{"compound": "BiAuCs2", "space_group": "Cmcm", "system": "neutral Au antisite on the Cs site, 32-atom host supercell, chemical potentials taken from the elemental phases", "method": "BEEF-vdW", "remark": "doubtful: it includes the strain energy of another functional's geometry", "formation energy [eV]": 0.78}
{"compound": "Cs3AuO (cesium auride oxide)", "space_group": "P6_3/mmc", "system": "neutral O self-interstitial, simulation box of 30 atoms", "method": "hybrid DFT (HSE06)", "computed widest gap near the Fermi level [eV]": 2.376, "computed gap between filled and empty levels [eV]": 2.376}
{"compound": "Al3Ni2Ce", "space_group": "P6/mmm", "system": "neutral Ce antisite on the Ni site, 36-atom host supercell, chemical potentials taken from the elemental phases", "method": "DFT-PBEsol", "formation energy [eV]": 3.21}
{"compound": "Cu2ZnGeTe4", "space_group": "I-42m", "system": "Co substituting for Ge, 1 in 4", "method": "DFT (r2SCAN)", "remark": "doubtful: the moment doesn't fit the electron count, so bands are partly filled on this k-mesh", "net spin moment of the cell [μB]": 2.244, "largest spin moment on one atom [μB]": 2.114}
{"compound": "In5Nb2", "system": "(100)-oriented slab, ~10 Å thick, outermost In replaced by Zn", "method": "mBEEF", "density of states within about 0.2 eV of the Fermi level [states/eV per atom]": 0.801}
{"compound": "Ni4PdPt", "space_group": "F-43m", "system": "neutral H interstitial, simulation box of 24 atoms", "method": "hybrid DFT (HSE06)", "remark": "doubtful: the run may have ended in a false, metastable or unconverged electronic or spin state", "density of states within about 0.4 eV of the Fermi level [states/eV per atom]": 0.294, "spin polarisation near the Fermi level [%]": -29.41, "net spin moment of the cell [μB]": 15.54, "largest spin moment on one atom [μB]": 1.037}
{"compound": "In4AlP4Sb", "space_group": "Imm2", "method": "DFT (r2SCAN)", "computed widest gap near the Fermi level [eV]": 0.698, "computed gap between filled and empty levels [eV]": 0.698}
{"compound": "WCo6Mn6Ge5", "space_group": "P-62m", "system": "intermediate defect pair", "method": "HISS", "density of states within about 0.4 eV of the Fermi level [states/eV per atom]": 0.291, "spin polarisation near the Fermi level [%]": -33.15, "largest spin moment on one atom [μB]": 3.919}